{"formula": "BaSi (barium monosilicide)", "sg": "Cmcm", "case": "(001)-oriented surface, t_film = 8.2 Å", "xc": "DFT-PBEsol", "work function [eV]": 2.5}
{"formula": "MoGe2", "sg": "Pnma", "case": "(100) surface, 9.5 Å film", "xc": "DFT-PBEsol", "work function [eV]": 4.8}
{"formula": "karrooite (MgTi2O5)", "sg": "Cmcm", "case": "(010) surface, 9.8 Å film", "xc": "TPSS", "ionization potential [eV]": 7.6}
{"formula": "ZnO", "case": "(110) film, about 10 Å thick, with Ni for the outermost Zn", "xc": "PBE+U", "largest spin moment on one atom [μB]": 1.768}
{"formula": "NiCoGe2", "sg": "Pmc21", "xc": "DFT (LDA)", "density of states within about 0.2 eV of the Fermi level [states/eV per atom]": 0.329}
{"formula": "Si5C", "sg": "I-4m2", "case": "Ge substituting for Si (site 2 of 3), 1 in 45", "xc": "DFT-r2SCAN", "density of states within about 0.4 eV of the Fermi level [states/eV per atom]": 0.058}
{"formula": "Zr3Ag", "sg": "Pm-3m", "case": "neutral O interstitial, 32-atom cell", "xc": "DFT-r2SCAN", "density of states within about 0.4 eV of the Fermi level [states/eV per atom]": 1.099}
{"formula": "C49 zirconium disilicide", "case": "(001)-oriented surface, t_film = 11.0 Å", "xc": "DFT-PBEsol", "work function [eV]": 4.3, "measured": "ZrSi2 (Cmcm): work function 4.1 eV"}